crystal	system	method	remark	result
Si(100)-(2×1) passivated with one Cl per dimer atom (two per dimer)	etch step (*Si)2(*SiCl)SiCl + H(g) → (*Si)(*SiCl)SiHCl + *Si• (H• breaking the Si-Si back bond), simulation cell with a 1.18 nm² cross-section parallel to the surface	RPBE//r2SCAN+rVV10	not checked against measurements	energy of adsorption before the reaction step (negative if bound) 0.07 eV; energy of the product relative to the separated reactants -0.60 eV
(101) surface of α-cristobalite SiO$_{2}$ with 4.9 Q³ silanols per nm²	reaction Y-O-H* + SiMe3(NMe2) → Y-O-SiMe3* + HNMe2 (next cycle's ligand exchange; following O-H* + YCp3 → O-Y(C5H5)2* + CpH and then O-Y(C5H5)2* + H2O → O-Y(C5H5)(OH)* + CpH and then O-Y(C5H5)(OH)* + H2O → O-Y(OH)2* + CpH; the grafted Y is bonded to three O and one OH of the surface), calculated in a cell of 1.63 square nanometers	rev-vdW-DF2//r2SCAN+rVV10	not checked against measurements; a surface group had already gained or lost an atom, unlike in the equation; the reference surface relaxed to a lower form; the starting fragment isn't quite the equation's	energy change on reactant adsorption (adsorbed minus separated) -0.81 eV; net energy change from isolated reactants to isolated products -0.85 eV; overall reaction energy at the most favourable site found (isolated reactants → isolated products) -0.98 eV; energy of the adsorbed products relative to the separated reactants, prior to desorption -1.15 eV; gaseous product desorption energy 0.30 eV